crystal; system; theory; remark; energy of the parent bulk crystal relative to the bulk monoclinic (P21/c) phase [meV per cation]
a free-standing (111) film of 5 cation layers cut from cubic P-43m HfO2; with 1 HF taken up on each face per 44 Å² cell; LDA on r2SCAN+rVV10 geometries; not checked against measurements; 127.7
substrate-free ZrO₂ film 6 cation layers thick, cut parallel to the (100) plane of the non-polar Pbcn crystal; top and bottom surfaces each with 2 H₂O added per 29 Å², Miller indices of the 5.0 × 5.6 × 5.2 Å cell; r2SCAN on r2SCAN+rVV10 geometries; not checked against measurements; 125.9
a free-standing (110) film of 5 cation layers cut from tetragonal (P42/nmc) Hf0.5Zr0.5O2; indexed on a 3.6 × 3.6 × 5.2 Å cell, Hf and Zr in alternate planes, bare; r2SCAN+rVV10; not checked against measurements; 94.9